Within PET-OMat-S (machine-learned potential), ordered ZnS<sub>0.5</sub>Se<sub>0.5</sub> (P3m1, trigonal) ((0001)-plane biaxial strain: -1.6%) is found to have an elastic strain energy of 4.643 meV per atom and an average in-plane stress (tensile positive) of -2.167 GPa. TaSiC2 (P3m1) was studied in PET-OMat-S (machine-learned potential), where its G<sub>Hill</sub> equals 76.95 GPa, its polycrystalline Young's modulus (Hill) equals 203.6 GPa, its elastic stiffness constant C<sub>11</sub> equals 335.4 GPa, its elastic stiffness constant C<sub>12</sub> equals 100.0 GPa, its elastic stiffness constant C<sub>13</sub> equals 117.8 GPa and its elastic stiffness constant C<sub>33</sub> equals 393.5 GPa. Mg<sub>4</sub>S<sub>5</sub>Se<sub>3</sub>Zn<sub>4</sub> (R3m, rhombohedral) ((0001)-plane biaxial strain: -3%) was studied in DFT (PBEsol), where its electron band mass equals 0.18 m_e. AgIO<sub>4</sub> (I-42m, tetragonal) was studied in r2SCAN+rVV10, where its lowest zone-centre optic mode frequency (negative when imaginary) equals 82.69 cm-1.